Calculations on a periodically ordered alloy containing 1 Cu_W per 16 W lattice sites in tungsten [Im-3m, No. 229] (W15Cu (Pm-3m), neutral cell, [100] uniaxial tension with lateral and shear stresses relaxed) with r2SCAN yield a lateral strain normal to both the tensile axis and [010] at 13.8% elongation of -4.4 %, a lateral strain normal to both the tensile axis and [010] at 15% elongation of -4.9 %, a lateral strain normal to both the tensile axis and [010] at 16.2% elongation of -5.4 % and a lateral strain normal to both the tensile axis and [010] at 17.5% elongation of -5.9 %.

With HSE06 ΔSCF on r2SCAN geometries, we obtain for Mg on Cu's site next to Mg on Cu's site in Cu2O [Pn-3m] (charge +2, atom: Mg with 4 O at 1.94 to 2.12 Å, part of the defect) (remark: such values missed their lab check, which had only other elements; the frozen core may make Mg's shifts 10 to 20% too large) a Mg 2p core-level binding energy shift relative to substitutional Mg on the Cu site in charge state +1 of 0.57 eV.

Calculations on an O atom (bonded to 3 In and 2 Zn; 3.30 Å from the defect) at an O vacancy holding two H (charge +2; as one H on metal and a hydroxyl; the missing O was bonded to 3 In; nearest metals In at 1.9 Å, In at 2.3 Å, In at 2.7 Å, Zn at 3.3 Å and Zn at 3.4 Å) in a-In-Zn-O (cation ratio In:Zn = 1:1) with r2SCAN (remark: not checked against measurements; a learned potential made the glass; includes a lasting rearrangement of the glass; without the cell's charged background, about 0.2 eV higher per unit of positive charge; with the core hole its sign may differ) yield a ΔEB(O 1s, initial state) with respect to the pristine-film O average of -0.05 eV and an initial-state ΔBE(O 1s) vs. the same atom without the defect of 0.10 eV.

Calculations on interstitial Rh in diamond cubic Si [Fd-3m] (charge +1, spin 1, about Td symmetry, nucleus: Si with 4 Si at 2.35 Å, 4.75 Å from the atom with the most spin, mean of 4 alike) with HSE06 (remark: the isotropic part lacks core polarization) yield an isotropic HFCC of ²⁹Si of 1.07 MHz and a ²⁹Si anisotropic HFCC A_aniso (A∥ = A_iso + 2A_aniso) of -0.08 MHz.

Calculations on Ta_Al in aluminum antimonide (neutral charge state, spin moment 2 μB, defect density 1×10²⁰ cm⁻³) with r2SCAN + T-matrix and Boltzmann transport (remark: this method missed its lab check; leaves out scattering by the defect's spin or reorientation) yield a mean defect-induced phonon scattering rate at 0.5 THz of 0.17 ns⁻¹, a mean defect-induced phonon scattering rate at 1 THz of 5.3 ns⁻¹, a mean defect-induced phonon scattering rate at 1.5 THz of 120 ns⁻¹, a mean defect-induced phonon scattering rate at 2 THz of 70 ns⁻¹ and a mean defect-induced phonon scattering rate at 3 THz of 41 ns⁻¹.

Calculations on the recoil ejection of SiCl(OH) from the surface of α-quartz SiO2(0001) with 9.7 geminal silanols per nm², then modified (OH replaced by Cl: 0.7 per nm²) (kick along the outward normal to the group SiCl(OH) as a whole, which has 2 Si-O bonds to the surface and whose Si lies 1.60 Å below the highest atom, 1.44 nm² cell at 0 K, one trajectory after a recoil of 21.83 eV, the departing fragment being the kicked atoms with any ligands that hung on them, less any that have broken away) with r2SCAN molecular dynamics yield a decelerating force on the departing fragment at 91.42 fs of 1.26 eV/Å.

With r2SCAN, we obtain for N_i in argutite (germanium dioxide) a nitrogen Bader net charge at a total defect charge of +3 of 0.38 e.

Calculations on an O atom (bonded to 3 Ga; 2.94 Å from the defect) at an O vacancy holding one H (charge +1; as H on metal; the missing O was bonded to 1 In and 2 Ga; nearest metals Ga at 1.7 Å, Ga at 1.8 Å, In at 2.6 Å, Ga at 3.3 Å and In at 3.7 Å) in amorphous In-Ga oxide (In:Ga = 1:5) with r2SCAN (remark: not checked against measurements; a learned potential made the glass; without the cell's charged background, about 0.2 eV higher per unit of positive charge; with the core hole its sign may differ) yield a ΔEB(O 1s, initial state) with respect to the pristine-film O average of 0.38 eV and an initial-state ΔBE(O 1s) vs. the same atom without the defect of 0.05 eV.

With HSE06, we obtain for a N_i-Ge_Al pair in aluminum nitride (charge -1, spin 1/2, about Cs symmetry, nucleus: Ge with 4 N at 1.79 to 2.03 Å, part of the defect and with the most spin) (remark: this charge is never the stable one; the isotropic part lacks core polarization) an isotropic component of the germanium-73 hyperfine tensor of -401 MHz and a ⁷³Ge axial hyperfine parameter b (defined by A∥ = a + 2b) of -14.0 MHz.

Calculations on a H_i-Si_As pair in zinc-blende boron arsenide (charge 0, Cs symmetry, local vibrational mode: the highest of 9, mainly a stretch of B-H) with r2SCAN yield a fraction of the mode's kinetic energy localized on the defect's H atom of 0.96, a mode KE fraction on one B (1.22 Å from defect H) of 0.03 and an angle between ⟨111⟩ and the displacement of the defect H atom of 6 degrees.

With rev-vdW-DF2, we obtain for the reaction Ni(dmap)2* → Ni(dmap)* + dmap* on Al/Ni-terminated NiAl(110) precovered with 1.2 dmap per nm² (1.64 nm² cell, dmap: 1-dimethylamino-2-propoxide) (remark: this method missed its lab check on clean surfaces' barriers; the layer has a lower arrangement that the search missed; the search may have missed a lower arrangement of the layer; DFT didn't follow the whole path) an Ea from the adsorbed reactant of 0.16 eV.

Calculations on the Ru(C6H6)(chd)* → Ru(cyclo[CCHCHCHCHCH])(chd)* + H* step on the (0001) facet of Ru with a preadsorbed CO layer of 7.5 per nm² (1.59 nm² cell, chd: 1,3-cyclohexadiene) with optB88-vdW//rev-vdW-DF2 (remark: the same calculation in rev-vdW-DF2 missed its lab check on clean surfaces' barriers; any barrier to entering the layer is left out) yield a transition-state energy relative to the gas-phase reactant of -0.79 eV.